Computed values

A (11-20)-oriented surface of SnTaSe<sub>2</sub> (P6<sub>3</sub>/mmc, hexagonal) (6.8-Å-thick slab) was studied in rev-vdW-DF2 (remark: doubtful: it includes the strain energy of another functional's geometry), where its surface energy per unit area equals 1.00 J m⁻².

Ba substituting for Sr in SrAgSi (P63/mmc) (1 in 8) was studied in optB88-vdW, where its D(E) averaged from about 0.4 eV below to about 0.4 eV above E<sub>F</sub> equals 0.672 states/eV per atom.

A neutral Cu-on-Ni antisite in Cu<sub>3</sub>Ni<sub>3</sub>S<sub>8</sub> (R-3m, rhombohedral) (relative to the pure elements, supercell of 28 atoms) was studied in PBEsol, where its E<sub>f</sub> equals 1.07 eV.

Within HSE06, ZnAu<sub>2</sub>Pd<sub>9</sub> (P4/mmm, tetragonal) is found to have a D(E) averaged from about 0.4 eV below to about 0.4 eV above E<sub>F</sub> of 0.704 states/eV per atom.

Within PET-OMat-S (machine-learned potential), a (100)-oriented surface of Cu<sub>6</sub>Pt<sub>2</sub>Mn (C2/m, monoclinic) (21.0-Å-thick slab) (remark: not the ground state) is found to have a surface energy per unit area of 1.70 J m⁻².

A neutral interstitial B atom in Cu<sub>8</sub>Sb (I4/mmm, tetragonal) (Cu-rich case, periodic cell with 27 atoms) was studied in r²SCAN, where its E<sub>f</sub> equals 1.57 eV.

MnFe2Ge (F-43m) was studied in r²SCAN (remark: doubtful), where its V/N equals 12.6 A^3/atom.

Within HISS, a (010)-oriented surface of YLaO<sub>4</sub> (Cm, monoclinic) (7.9-Å-thick slab) is found to have an E<sub>vac</sub> − E<sub>CBM</sub> of 0.81 eV.

A (101)-oriented surface of CoGe<sub>2</sub> (I4/mcm, tetragonal) (3.8-Å-thick slab) was studied in HSEsol, where its D(E) averaged from about 0.2 eV below to about 0.2 eV above E<sub>F</sub> equals 0.480 states/eV per atom.

Within HSE12s+SOC, a (100) film of TiGeO<sub>4</sub> (thickness ≈ 9 Å, indices referred to the ordered cell, Hf substituted for the outermost Ti) is found to have a theoretical band gap of 4.41 eV.

Within r²SCAN, a (110)-oriented surface of SnAuYCa (F-43m, cubic) (7.8-Å-thick slab) is found to have a surface energy per unit area of 0.75 J m⁻².

A neutral Ge vacancy (4-fold site) in Ca2CuZn4Ge3 (P-4m2) (30-atom cell) was studied in r²SCAN, where its D(E) averaged from about 0.4 eV below to about 0.4 eV above E<sub>F</sub> equals 0.315 states/eV per atom.

Within PET-OMat-S (machine-learned potential), a (111)-oriented surface of PtLi<sub>2</sub>H<sub>6</sub> (Fm-3m, cubic) (15.3-Å-thick slab) is found to have a surface energy per unit area of 0.11 J m⁻².

Ti substituting for Nb in Cu3Nb2O8 (P-1) (1 in 4) was studied in SOGGA11 (remark: not the ground state; doubtful: it includes the strain energy of another functional's geometry), where its substitution energy E<sub>sub</sub> equals 1.04 eV.

Within r²SCAN, ordered Ga<sub>0.6</sub>Al<sub>0.4</sub>P<sub>0.2</sub>As<sub>0.8</sub> (Cm, monoclinic) is found to have an orientationally averaged effective hole mass (harmonic average) of 0.230 m_0.

A (110)-oriented surface of ordered Sr<sub>0.5</sub>Ca<sub>1.5</sub>Zn (P4/mmm, tetragonal) (10.5-Å-thick slab) was studied in r²SCAN+D3(BJ)-ATM (remark: doubtful: it includes the strain energy of another functional's geometry), where its surface energy per unit area equals 0.64 J m⁻².

Within mBEEF, a (311)-oriented surface of Ag (Fm-3m, cubic) (12.2-Å-thick slab) is found to have a theoretical band gap of 0.00 eV. In experiments on bulk Ag (Fm-3m), the band gap is 0 eV (a metal, no gap).

Within PBEsol, SnCu<sub>5</sub> (Cmmm, orthorhombic) is found to have a D(E) averaged from about 0.2 eV below to about 0.2 eV above E<sub>F</sub> of 0.291 states/eV per atom.

Within MS-B86bl, a (100)-oriented surface of CSi<sub>7</sub> (C2/m, monoclinic) (3.7-Å-thick slab) is found to have a work function φ of 4.66 eV.

Within HLE16, a sheet of PbMnBr4 (P2/m) (1 layer) is found to have an E<sub>vac</sub> − E<sub>CBM</sub> of 5.35 eV.

Within HSE06+D3(BJ), alpha-Nb<sub>3</sub>Br<sub>8</sub> (remark: doubtful: it includes the strain energy of another functional's geometry) is found to have a formation enthalpy of -1.23 eV/atom.

Bi at the W position in WNb<sub>4</sub>C<sub>2</sub>N<sub>3</sub> (P-6m2, hexagonal) (substituted fraction x = 1/4) was studied in HSE06, where its substitution energy E<sub>sub</sub> equals 6.97 eV.

Ge<sub>5</sub>Si<sub>7</sub> (Pmm2, orthorhombic) was studied in DD-RSH-CAM, where its theoretical maximum gap around the Fermi energy equals 0.948 eV and its theoretical energy gap between occupied and unoccupied states equals 0.948 eV.

Pt<sub>5</sub>Co<sub>3</sub> (P4/mmm, tetragonal) was studied in r²SCAN (remark: doubtful: it includes the strain energy of another functional's geometry), where its formation enthalpy equals -0.15 eV/atom.

Within PBEsol, a (101) film of Ag<sub>3</sub>Pd<sub>4</sub> (around 8 Å thick, {771} surface in the parent cubic setting, substitutional Au on the outermost Ag sites) is found to have a theoretical band gap of 0.00 eV.

Within PBEsol, a (001)-oriented surface of Ni<sub>5</sub>Co<sub>6</sub>Ir (Immm, orthorhombic) (15.7-Å-thick slab) is found to have a D(E) averaged from about 0.2 eV below to about 0.2 eV above E<sub>F</sub> of 1.325 states/eV per atom, a spin polarization around the Fermi energy of -53.68 % and a highest spin moment of any atom of 1.925 Bohr magnetons.

Within HSE06, ordered Fe<sub>2</sub>CoSn<sub>0.5</sub>Si<sub>0.5</sub> (P-4m2, tetragonal) is found to have a theoretical band gap of 0.00 eV.

The (100) surface of CsK2OsO4 (I-4m2) (16.0 Å film) was studied in r²SCAN+rVV10, where its E<sub>vac</sub> − E<sub>VBM</sub> equals 3.25 eV.

Within r²SCAN, the (10-10) surface of MgSn5 (P-62m) (9.8 Å film) is found to have a surface energy per unit area of 0.24 J m⁻².

Within PBEsol, a (101)-oriented surface of Ir<sub>3</sub>Si (I4/mcm, tetragonal) (10.9-Å-thick slab) is found to have a surface energy per unit area of 2.63 J m⁻².

Rh at the Cu position in chalcopyrite InCuS<sub>2</sub> (I-42d, tetragonal) (substituted fraction x = 1/8) was studied in PBEsol (remark: doubtful: the moment doesn't fit the electron count, so bands are partly filled on this k-mesh), where its total spin magnetic moment of the cell equals 0.741 Bohr magnetons and its highest spin moment of any atom equals 0.343 Bohr magnetons.

Within r²SCAN-L, W2Pd12InGa (I4/mmm) is found to have a formation enthalpy of -0.21 eV/atom.